Computed values

Bi<sub>2</sub>Al<sub>2</sub>Ca (P6<sub>3</sub>/mmc) was studied in MACE-MPA-0 (machine-learned potential), where its Hill-averaged shear modulus G<sub>H</sub> equals 18.97 GPa, its polycrystalline Young's modulus (Hill) equals 48.95 GPa, its elastic stiffness coefficient c<sub>11</sub> equals 68.77 GPa, its elastic stiffness coefficient c<sub>12</sub> equals 30.45 GPa, its elastic stiffness coefficient c<sub>13</sub> equals 25.99 GPa and its elastic stiffness coefficient c<sub>33</sub> equals 52.45 GPa.
GaZn<sub>2</sub>AuBa (I4mm) was studied in MACE-MPA-0 (machine-learned potential), where its Hill-averaged shear modulus G<sub>H</sub> equals 17.31 GPa, its polycrystalline Young's modulus (Hill) equals 46.03 GPa, its elastic stiffness coefficient c<sub>11</sub> equals 75.30 GPa, its elastic stiffness coefficient c<sub>12</sub> equals 20.87 GPa, its elastic stiffness coefficient c<sub>13</sub> equals 39.31 GPa and its elastic stiffness coefficient c<sub>33</sub> equals 56.03 GPa.
spinel Al<sub>2</sub>CdO<sub>4</sub> (Fd-3m) (at 4 GPa) was studied in CHGNet 0.3.0 (machine-learned potential), where its Hill-averaged shear modulus G<sub>H</sub> equals 47.09 GPa, its polycrystalline Young's modulus (Hill) equals 131.0 GPa, its elastic stiffness coefficient c<sub>11</sub> equals 228.8 GPa, its elastic stiffness coefficient c<sub>12</sub> equals 185.5 GPa, its elastic stiffness coefficient c<sub>44</sub> equals 78.69 GPa and its Hill-averaged Poisson ratio equals 0.391.
CdRh<sub>6</sub>Ir (P4/mmm) (lattice fixed to that of IrRh<sub>6</sub>Zn) was studied in PBEsol, where its Hill-averaged shear modulus G<sub>H</sub> equals 156.8 GPa, its polycrystalline Young's modulus (Hill) equals 405.0 GPa, its elastic stiffness coefficient c<sub>11</sub> equals 487.6 GPa, its elastic stiffness coefficient c<sub>12</sub> equals 245.1 GPa, its elastic stiffness coefficient c<sub>13</sub> equals 247.6 GPa and its elastic stiffness coefficient c<sub>33</sub> equals 461.2 GPa.
Co<sub>3</sub>Cu (P-6m2) was studied in MACE-MPA-0 (machine-learned potential), where its Hill-averaged shear modulus G<sub>H</sub> equals 76.08 GPa, its polycrystalline Young's modulus (Hill) equals 199.4 GPa, its elastic stiffness coefficient c<sub>11</sub> equals 296.5 GPa, its elastic stiffness coefficient c<sub>12</sub> equals 149.3 GPa, its elastic stiffness coefficient c<sub>13</sub> equals 88.65 GPa and its elastic stiffness coefficient c<sub>33</sub> equals 333.5 GPa.
Zr6Al2PN (C2/m) was studied in PET-OMat-S (machine-learned potential), where its Hill-averaged shear modulus G<sub>H</sub> equals 61.68 GPa, its polycrystalline Young's modulus (Hill) equals 156.6 GPa, its Hill-averaged Poisson ratio equals 0.270, its longitudinal wave velocity of the polycrystalline aggregate equals 5.895 km s⁻¹, its aggregate shear-wave velocity V<sub>S</sub> equals 3.312 km s⁻¹ and its θ<sub>D</sub> from the mean sound velocity equals 410.6 K.
RuMnTa<sub>4</sub> (Pmmn) was studied in PET-OMat-S (machine-learned potential), where its Hill-averaged shear modulus G<sub>H</sub> equals 86.83 GPa, its polycrystalline Young's modulus (Hill) equals 231.0 GPa, its Hill-averaged Poisson ratio equals 0.330, its longitudinal wave velocity of the polycrystalline aggregate equals 4.770 km s⁻¹, its aggregate shear-wave velocity V<sub>S</sub> equals 2.403 km s⁻¹ and its θ<sub>D</sub> from the mean sound velocity equals 317.1 K.
SnIr<sub>7</sub> (Fm-3m) was studied in PBEsol, where its Hill-averaged shear modulus G<sub>H</sub> equals 192.8 GPa, its polycrystalline Young's modulus (Hill) equals 486.3 GPa, its elastic stiffness coefficient c<sub>11</sub> equals 536.9 GPa, its elastic stiffness coefficient c<sub>12</sub> equals 241.0 GPa, its elastic stiffness coefficient c<sub>44</sub> equals 230.1 GPa and its Hill-averaged Poisson ratio equals 0.261.
TiV2W (Immm) was studied in MACE-MPA-0 (machine-learned potential), where its Hill-averaged shear modulus G<sub>H</sub> equals 50.13 GPa, its polycrystalline Young's modulus (Hill) equals 137.3 GPa, its Hill-averaged Poisson ratio equals 0.370, its longitudinal wave velocity of the polycrystalline aggregate equals 5.115 km s⁻¹, its aggregate shear-wave velocity V<sub>S</sub> equals 2.324 km s⁻¹ and its θ<sub>D</sub> from the mean sound velocity equals 316.8 K.
Ti<sub>2</sub>HfGeO<sub>8</sub> (Cmmm) was studied in r²SCAN, where its Hill-averaged shear modulus G<sub>H</sub> equals 122.2 GPa, its polycrystalline Young's modulus (Hill) equals 312.6 GPa, its Hill-averaged Poisson ratio equals 0.279, its longitudinal wave velocity of the polycrystalline aggregate equals 8.038 km s⁻¹ and its aggregate shear-wave velocity V<sub>S</sub> equals 4.452 km s⁻¹.
Ru3Cu2Co7 (P3m1) was studied in PET-OMat-S (machine-learned potential), where its Hill-averaged shear modulus G<sub>H</sub> equals 94.53 GPa, its polycrystalline Young's modulus (Hill) equals 242.3 GPa, its elastic stiffness coefficient c<sub>11</sub> equals 335.9 GPa, its elastic stiffness coefficient c<sub>12</sub> equals 133.4 GPa, its elastic stiffness coefficient c<sub>13</sub> equals 101.6 GPa and its elastic stiffness coefficient c<sub>33</sub> equals 321.2 GPa.
AgMn<sub>2</sub>Ta<sub>3</sub> (P4/mmm) was studied in PET-OMat-S (machine-learned potential), where its Hill-averaged shear modulus G<sub>H</sub> equals 68.46 GPa, its polycrystalline Young's modulus (Hill) equals 182.7 GPa, its elastic stiffness coefficient c<sub>11</sub> equals 333.0 GPa, its elastic stiffness coefficient c<sub>12</sub> equals 112.6 GPa, its elastic stiffness coefficient c<sub>13</sub> equals 140.6 GPa and its elastic stiffness coefficient c<sub>33</sub> equals 220.2 GPa.
GaMnSc (P4/nmm) was studied in PBEsol, where its Hill-averaged shear modulus G<sub>H</sub> equals 36.61 GPa, its polycrystalline Young's modulus (Hill) equals 97.26 GPa, its elastic stiffness coefficient c<sub>11</sub> equals 110.4 GPa, its elastic stiffness coefficient c<sub>12</sub> equals 92.99 GPa, its elastic stiffness coefficient c<sub>13</sub> equals 75.17 GPa and its elastic stiffness coefficient c<sub>33</sub> equals 144.6 GPa.
Within MACE-MPA-0 (machine-learned potential), ZnHgMg<sub>2</sub>S<sub>4</sub> (Cm) is found to have a Hill-averaged shear modulus G<sub>H</sub> of 20.56 GPa, a polycrystalline Young's modulus (Hill) of 55.16 GPa, a Hill-averaged Poisson ratio of 0.341, a longitudinal wave velocity of the polycrystalline aggregate of 4.651 km s⁻¹, an aggregate shear-wave velocity V<sub>S</sub> of 2.284 km s⁻¹ and a θ<sub>D</sub> from the mean sound velocity of 267.3 K.
AlTa<sub>2</sub>V<sub>3</sub> (P4/mmm) was studied in PET-OMat-S (machine-learned potential), where its Hill-averaged shear modulus G<sub>H</sub> equals 57.09 GPa, its polycrystalline Young's modulus (Hill) equals 153.1 GPa, its elastic stiffness coefficient c<sub>11</sub> equals 224.7 GPa, its elastic stiffness coefficient c<sub>12</sub> equals 144.6 GPa, its elastic stiffness coefficient c<sub>13</sub> equals 115.5 GPa and its elastic stiffness coefficient c<sub>33</sub> equals 245.4 GPa.
Ba7Y3S2 (Cmmm) was studied in MACE-MPA-0 (machine-learned potential), where its Hill-averaged shear modulus G<sub>H</sub> equals 9.93 GPa, its polycrystalline Young's modulus (Hill) equals 25.26 GPa, its Hill-averaged Poisson ratio equals 0.272, its longitudinal wave velocity of the polycrystalline aggregate equals 2.883 km s⁻¹, its aggregate shear-wave velocity V<sub>S</sub> equals 1.614 km s⁻¹ and its θ<sub>D</sub> from the mean sound velocity equals 148.3 K.
AlPdLa (C2/m) was studied in MACE-MPA-0 (machine-learned potential), where its Hill-averaged shear modulus G<sub>H</sub> equals 20.83 GPa, its polycrystalline Young's modulus (Hill) equals 55.72 GPa, its Hill-averaged Poisson ratio equals 0.337, its longitudinal wave velocity of the polycrystalline aggregate equals 3.650 km s⁻¹, its aggregate shear-wave velocity V<sub>S</sub> equals 1.808 km s⁻¹ and its θ<sub>D</sub> from the mean sound velocity equals 210.5 K.
HgPb<sub>5</sub>Se<sub>3</sub>Te<sub>3</sub> (P3m1) was studied in GFN1-xTB (tight binding), where its Hill-averaged shear modulus G<sub>H</sub> equals 41.48 GPa, its polycrystalline Young's modulus (Hill) equals 107.9 GPa, its elastic stiffness coefficient c<sub>11</sub> equals 136.9 GPa, its elastic stiffness coefficient c<sub>12</sub> equals 47.89 GPa, its elastic stiffness coefficient c<sub>13</sub> equals 80.05 GPa and its elastic stiffness coefficient c<sub>33</sub> equals 122.5 GPa.
Within SevenNet-l3i5 (machine-learned potential), Mn2IrCo2PdGa2 (P-4m2) is found to have a Hill-averaged shear modulus G<sub>H</sub> of 22.39 GPa, a polycrystalline Young's modulus (Hill) of 64.55 GPa, an elastic stiffness coefficient c<sub>11</sub> of 258.1 GPa, an elastic stiffness coefficient c<sub>12</sub> of 122.1 GPa, an elastic stiffness coefficient c<sub>13</sub> of 176.0 GPa and an elastic stiffness coefficient c<sub>33</sub> of 189.7 GPa.
Within PET-OMat-S (machine-learned potential), Pt<sub>7</sub>Ge (Fm-3m) is found to have a Hill-averaged shear modulus G<sub>H</sub> of 34.03 GPa, a polycrystalline Young's modulus (Hill) of 97.07 GPa, an elastic stiffness coefficient c<sub>11</sub> of 244.0 GPa, an elastic stiffness coefficient c<sub>12</sub> of 206.2 GPa, an elastic stiffness coefficient c<sub>44</sub> of 50.46 GPa and a Hill-averaged Poisson ratio of 0.426.
Within PET-OMat-S (machine-learned potential), ScPtCuAl (F-43m) is found to have a Hill-averaged shear modulus G<sub>H</sub> of 24.37 GPa, a polycrystalline Young's modulus (Hill) of 68.88 GPa, an elastic stiffness coefficient c<sub>11</sub> of 150.5 GPa, an elastic stiffness coefficient c<sub>12</sub> of 122.6 GPa, an elastic stiffness coefficient c<sub>44</sub> of 35.36 GPa and a Hill-averaged Poisson ratio of 0.413.
Within SevenNet-l3i5 (machine-learned potential), Co<sub>5</sub>AlMo<sub>2</sub> (Amm2) is found to have a Hill-averaged shear modulus G<sub>H</sub> of 45.73 GPa, a polycrystalline Young's modulus (Hill) of 128.2 GPa, a Hill-averaged Poisson ratio of 0.402, a longitudinal wave velocity of the polycrystalline aggregate of 5.628 km s⁻¹, an aggregate shear-wave velocity V<sub>S</sub> of 2.277 km s⁻¹ and a θ<sub>D</sub> from the mean sound velocity of 334.5 K.
Within MACE-MPA-0 (machine-learned potential), Sn<sub>2</sub>NiCoIn<sub>2</sub> (R3m) is found to have a Hill-averaged shear modulus G<sub>H</sub> of 40.00 GPa, a polycrystalline Young's modulus (Hill) of 102.7 GPa, an elastic stiffness coefficient c<sub>11</sub> of 131.5 GPa, an elastic stiffness coefficient c<sub>12</sub> of 52.54 GPa, an elastic stiffness coefficient c<sub>13</sub> of 53.09 GPa and an elastic stiffness coefficient c<sub>33</sub> of 131.1 GPa.
CsCaBi (P4/nmm) (at 3 GPa) was studied in LDA, where its Hill-averaged shear modulus G<sub>H</sub> equals 5.98 GPa, its polycrystalline Young's modulus (Hill) equals 16.92 GPa, its elastic stiffness coefficient c<sub>11</sub> equals 48.32 GPa, its elastic stiffness coefficient c<sub>12</sub> equals 22.44 GPa and its elastic stiffness coefficient c<sub>13</sub> equals 26.68 GPa.
CdSnSSe (Pmmn) (lattice fixed to that of SnGeSSe) was studied in PBEsol, where its Hill-averaged shear modulus G<sub>H</sub> equals 25.23 GPa, its polycrystalline Young's modulus (Hill) equals 67.89 GPa, its Hill-averaged Poisson ratio equals 0.345, its longitudinal wave velocity of the polycrystalline aggregate equals 4.100 km s⁻¹, its aggregate shear-wave velocity V<sub>S</sub> equals 1.993 km s⁻¹ and its θ<sub>D</sub> from the mean sound velocity equals 236.7 K.
Within PET-OMat-S (machine-learned potential), Hg<sub>6</sub>S<sub>5</sub>Se (P31m) is found to have a Hill-averaged shear modulus G<sub>H</sub> of 15.73 GPa, a polycrystalline Young's modulus (Hill) of 42.47 GPa, an elastic stiffness coefficient c<sub>11</sub> of 69.26 GPa, an elastic stiffness coefficient c<sub>12</sub> of 39.78 GPa, an elastic stiffness coefficient c<sub>13</sub> of 32.13 GPa and an elastic stiffness coefficient c<sub>33</sub> of 78.68 GPa.
Ca<sub>4</sub>P<sub>2</sub>ClI (R-3m) was studied in PET-OMat-S+D3(BJ) (machine-learned potential), where its Hill-averaged shear modulus G<sub>H</sub> equals 25.58 GPa, its polycrystalline Young's modulus (Hill) equals 62.96 GPa, its elastic stiffness coefficient c<sub>11</sub> equals 81.18 GPa, its elastic stiffness coefficient c<sub>12</sub> equals 24.21 GPa, its elastic stiffness coefficient c<sub>13</sub> equals 20.44 GPa and its elastic stiffness coefficient c<sub>33</sub> equals 61.51 GPa.
Within MACE-MPA-0 (machine-learned potential), Ta<sub>3</sub>ZrSi<sub>2</sub> (Fmm2) is found to have a Hill-averaged shear modulus G<sub>H</sub> of 99.70 GPa, a polycrystalline Young's modulus (Hill) of 256.8 GPa, a Hill-averaged Poisson ratio of 0.288, a longitudinal wave velocity of the polycrystalline aggregate of 5.443 km s⁻¹, an aggregate shear-wave velocity V<sub>S</sub> of 2.971 km s⁻¹ and a θ<sub>D</sub> from the mean sound velocity of 384.3 K.
AlSeF (P-1) was studied in PET-MAD-S 1.6+D3(BJ) (machine-learned potential), where its Hill-averaged shear modulus G<sub>H</sub> equals 17.77 GPa, its polycrystalline Young's modulus (Hill) equals 44.51 GPa and its Hill-averaged Poisson ratio equals 0.253.
CoCuInSb (P2/m) was studied in SevenNet-0 (machine-learned potential), where its Hill-averaged shear modulus G<sub>H</sub> equals 26.89 GPa, its polycrystalline Young's modulus (Hill) equals 73.60 GPa, its Hill-averaged Poisson ratio equals 0.369, its longitudinal wave velocity of the polycrystalline aggregate equals 3.962 km s⁻¹, its aggregate shear-wave velocity V<sub>S</sub> equals 1.808 km s⁻¹ and its θ<sub>D</sub> from the mean sound velocity equals 231.0 K.
Within PET-OMat-S (machine-learned potential), Au<sub>7</sub>Zr (Fm-3m) is found to have a Hill-averaged shear modulus G<sub>H</sub> of 22.72 GPa, a polycrystalline Young's modulus (Hill) of 64.85 GPa, an elastic stiffness coefficient c<sub>11</sub> of 178.8 GPa, an elastic stiffness coefficient c<sub>12</sub> of 133.7 GPa, an elastic stiffness coefficient c<sub>44</sub> of 22.82 GPa and a Hill-averaged Poisson ratio of 0.427.
AlCr<sub>2</sub>LuO<sub>6</sub> (R3) (lattice fixed to that of ScCr<sub>2</sub>AlO<sub>6</sub>) was studied in MACE-MPA-0+D3(BJ) (machine-learned potential), where its Hill-averaged shear modulus G<sub>H</sub> equals 91.67 GPa, its polycrystalline Young's modulus (Hill) equals 244.5 GPa, its elastic stiffness coefficient c<sub>11</sub> equals 370.7 GPa, its elastic stiffness coefficient c<sub>12</sub> equals 210.6 GPa, its elastic stiffness coefficient c<sub>13</sub> equals 180.0 GPa and its elastic stiffness coefficient c<sub>33</sub> equals 330.2 GPa.